Simulation summary

slab model of the monoclinic HfO2 (001) surface (P21/c, free-standing, 6 cation layers), F substituted for O at 2 F per O, 1 O replaced per 26 Å² on each face by r²SCAN+rVV10 (remark: not checked against measurements) -> cation Bader charge averaged over cation layer 1 on both sides (layer 1 = outermost) 2.68 e, cation Bader charge averaged over cation layer 2 on both sides (layer 1 = outermost) 2.65 e, cation Bader charge averaged over cation layer 3 on both sides (layer 1 = outermost) 2.65 e
free-standing (101) slab of tetragonal (P42/nmc) ZrO2 with 5 cation layers, indexing cell 3.6 Å × 3.6 Å × 5.2 Å, H2O uptake of 1 per 45 Å² per side by r²SCAN+rVV10 (remark: not checked against measurements) -> cation Bader charge averaged over cation layer 1 on both sides (layer 1 = outermost) 2.67 e, cation Bader charge averaged over cation layer 2 on both sides (layer 1 = outermost) 2.69 e, cation Bader charge averaged over cation layer 3 on both sides (layer 1 = outermost) 2.69 e